{"compound": "amorphous phase of In-Ga-Zn-O with 5:1:6 cation stoichiometry", "system": "O atom (bonded to 1 In, 1 Ga and 1 Zn; 3.42 Å from the defect) at interstitial H (charge -1; as a hydroxyl; nearest metals Zn at 2.4 Å, Zn at 2.4 Å, Zn at 2.4 Å, Ga at 2.6 Å and In at 2.7 Å)", "method": "r2SCAN", "remark": "not checked against measurements; a learned potential made the glass; it may ionize in a larger cell; metals trap two of the electrons, and in HSE06 such forms are almost never as stable as charge +1; includes a lasting rearrangement of the glass; without the cell's charged background, about 0.2 eV higher per unit of positive charge; with the core hole its sign may differ", "initial-state O 1s core-level shift (CLS) from the mean O binding energy in the defect-free film [eV]": 0.13, "change in the atom's initial-state O 1s binding energy on introducing the defect [eV]": -0.13}
{"compound": "amorphous InZnO_x (In/Zn = 2/1)", "system": "O atom (bonded to 3 In and 1 Zn; 3.08 Å from the defect) at an O vacancy (charge 0; the missing O was bonded to 1 In and 2 Zn; nearest metals Zn at 1.7 Å, In at 1.8 Å, Zn at 2.4 Å, In at 3.5 Å and In at 3.5 Å)", "method": "r2SCAN", "remark": "not checked against measurements; a learned potential made the glass; includes a lasting rearrangement of the glass; with the core hole its sign may differ", "initial-state O 1s core-level shift (CLS) from the mean O binding energy in the defect-free film [eV]": 0.06, "change in the atom's initial-state O 1s binding energy on introducing the defect [eV]": -0.17}
{"compound": "amorphous InGaO_x (In/Ga = 1/2)", "system": "O atom (bonded to 1 In and 2 Ga; 2.32 Å from the defect) at an O vacancy with one H 3.6 Å away (charge -1; as H on metal; the missing O was bonded to 1 In and 2 Ga; the metals nearest to the vacant site are In at 1.5 Å, Ga at 1.7 Å, In at 2.5 Å, Ga at 3.0 Å and Ga at 3.3 Å)", "method": "r2SCAN", "remark": "not checked against measurements; a learned potential made the glass; metals trap two of the electrons, and in HSE06 such forms are almost never as stable as charge +1; without the cell's charged background, about 0.2 eV higher per unit of positive charge; with the core hole its sign may differ", "initial-state O 1s core-level shift (CLS) from the mean O binding energy in the defect-free film [eV]": -0.20, "change in the atom's initial-state O 1s binding energy on introducing the defect [eV]": -0.14}
{"compound": "amorphous Ga2O3 (a-Ga2O3)", "system": "O atom (bonded to 3 Ga; 3.59 Å from the defect) (the higher in shift of 2 such) at interstitial H (charge -1; as a hydroxyl; nearest metals Ga at 2.4 Å, Ga at 2.5 Å, Ga at 2.7 Å, Ga at 2.9 Å and Ga at 3.2 Å)", "method": "r2SCAN", "remark": "not checked against measurements; a learned potential made the glass; metals trap two of the electrons; includes a lasting rearrangement of the glass; without the cell's charged background, about 0.2 eV higher per unit of positive charge; with the core hole its sign may differ", "initial-state O 1s core-level shift (CLS) from the mean O binding energy in the defect-free film [eV]": 0.17, "change in the atom's initial-state O 1s binding energy on introducing the defect [eV]": 0.13}
{"compound": "amorphous phase of In-Ga-Zn-O with 2:1:3 cation stoichiometry", "system": "O atom (bonded to 1 In, 1 Ga and 2 Zn; 3.84 Å from the defect) at interstitial H (charge +1; as a hydroxyl; nearest metals In at 2.5 Å, In at 2.7 Å, In at 2.8 Å, Zn at 2.9 Å and Zn at 3.1 Å)", "method": "r2SCAN", "remark": "not checked against measurements; a learned potential made the glass; without the cell's charged background, about 0.2 eV higher per unit of positive charge; with the core hole its sign may differ", "initial-state O 1s core-level shift (CLS) from the mean O binding energy in the defect-free film [eV]": 0.76, "change in the atom's initial-state O 1s binding energy on introducing the defect [eV]": 0.09}
{"compound": "amorphous InZnO_x (In/Zn = 5/1)", "system": "O atom (bonded to 3 In and 1 Zn; 2.69 Å from the defect) at interstitial H (charge -1; as a hydroxyl; nearest metals In at 2.6 Å, In at 3.0 Å, In at 3.0 Å, In at 3.3 Å and In at 3.3 Å)", "method": "r2SCAN", "remark": "not checked against measurements; a learned potential made the glass; the structure isn't a minimum in HSE06; it may ionize in a larger cell; metals trap two of the electrons, and in HSE06 such forms are almost never as stable as charge +1; includes a lasting rearrangement of the glass; without the cell's charged background, about 0.2 eV higher per unit of positive charge; with the core hole its sign may differ", "initial-state O 1s core-level shift (CLS) from the mean O binding energy in the defect-free film [eV]": 0.08, "change in the atom's initial-state O 1s binding energy on introducing the defect [eV]": 0.20}
{"compound": "amorphous phase of In-Ga-Zn-O with 1:1:2 cation stoichiometry", "system": "O atom (bonded to 1 In, 1 Ga and 1 Zn; 3.92 Å from the defect) at an O vacancy holding one H (charge +1; as H on metal; the missing O was bonded to 1 In and 2 Zn; nearest metals Zn at 1.9 Å, Zn at 1.9 Å, In at 2.8 Å, Ga at 3.2 Å and Ga at 3.4 Å)", "method": "r2SCAN", "remark": "not checked against measurements; a learned potential made the glass; without the cell's charged background, about 0.2 eV higher per unit of positive charge; with the core hole its sign may differ", "initial-state O 1s core-level shift (CLS) from the mean O binding energy in the defect-free film [eV]": 0.17, "change in the atom's initial-state O 1s binding energy on introducing the defect [eV]": 0.08}
{"compound": "amorphous InGaO_x (In/Ga = 2/1)", "system": "O atom (bonded to 2 In and 1 Ga; 3.99 Å from the defect) at an O vacancy holding one H (charge +1; as H on metal; the missing O was bonded to 4 In; nearest metals In at 2.2 Å, In at 2.2 Å, In at 2.5 Å, In at 2.6 Å and Ga at 3.6 Å)", "method": "r2SCAN", "remark": "not checked against measurements; a learned potential made the glass; without the cell's charged background, about 0.2 eV higher per unit of positive charge; with the core hole its sign may differ", "initial-state O 1s core-level shift (CLS) from the mean O binding energy in the defect-free film [eV]": -0.53, "change in the atom's initial-state O 1s binding energy on introducing the defect [eV]": 0.01}
{"compound": "amorphous phase of In-Ga-Zn-O with 3:1:1 cation stoichiometry", "system": "O atom (bonded to 2 In, 1 Ga and 1 Zn; 3.55 Å from the defect) at an O vacancy (charge 0; the missing O was bonded to 3 In and 1 Zn; nearest metals In at 2.0 Å, In at 2.1 Å, Zn at 2.5 Å, In at 2.7 Å and Zn at 2.9 Å)", "method": "r2SCAN", "remark": "not checked against measurements; a learned potential made the glass; it may ionize in a larger cell; with the core hole its sign may differ", "initial-state O 1s core-level shift (CLS) from the mean O binding energy in the defect-free film [eV]": 0.08, "change in the atom's initial-state O 1s binding energy on introducing the defect [eV]": -0.13}
{"compound": "amorphous GaZnO_x (Ga/Zn = 1/5)", "system": "O atom (bonded to 1 Ga and 2 Zn; 2.93 Å from the defect) at interstitial H (charge -1; as a hydroxyl; nearest metals Zn at 2.4 Å, Zn at 2.5 Å, Zn at 2.5 Å, Zn at 2.8 Å and Zn at 3.1 Å)", "method": "r2SCAN", "remark": "not checked against measurements; a learned potential made the glass; it may ionize in a larger cell; metals trap two of the electrons, and in HSE06 such forms are almost never as stable as charge +1; without the cell's charged background, about 0.2 eV higher per unit of positive charge; with the core hole its sign may differ", "initial-state O 1s core-level shift (CLS) from the mean O binding energy in the defect-free film [eV]": -0.28, "change in the atom's initial-state O 1s binding energy on introducing the defect [eV]": 0.05}
{"compound": "amorphous InGaZnO4 (a-InGaZnO4)", "system": "O atom (bonded to 2 In, 1 Ga and 1 Zn; 2.06 Å from the defect) at an O vacancy with one H 4.2 Å away (charge -1; as H on metal; the missing O was bonded to 2 In, 1 Ga and 1 Zn; the metals nearest to the vacant site are In at 1.6 Å, In at 2.0 Å, Zn at 2.2 Å, Ga at 3.3 Å and Ga at 3.4 Å)", "method": "r2SCAN", "remark": "not checked against measurements; a learned potential made the glass; metals trap two of the electrons, and in HSE06 such forms are almost never as stable as charge +1; without the cell's charged background, about 0.2 eV higher per unit of positive charge; with the core hole its sign may differ", "initial-state O 1s core-level shift (CLS) from the mean O binding energy in the defect-free film [eV]": -0.01, "change in the atom's initial-state O 1s binding energy on introducing the defect [eV]": -0.04}
{"compound": "amorphous InZnO_x (In/Zn = 1/2)", "system": "O atom (bonded to 2 In and 2 Zn; 2.70 Å from the defect) at interstitial H (charge -1; as H on metal; nearest metals In at 1.9 Å, In at 2.0 Å, Zn at 2.8 Å, In at 2.9 Å and Zn at 3.1 Å)", "method": "r2SCAN", "remark": "not checked against measurements; a learned potential made the glass; usually not the lowest form at this charge; without the cell's charged background, about 0.2 eV higher per unit of positive charge; with the core hole its sign may differ", "initial-state O 1s core-level shift (CLS) from the mean O binding energy in the defect-free film [eV]": -0.61, "change in the atom's initial-state O 1s binding energy on introducing the defect [eV]": -0.15}